First-principles data

1. ScInO3 (C2/m, no. 12), (100)-oriented surface, film 17.3 angstroms in thickness: DFT (LDA) calculated Eg (direct) 2.386 eV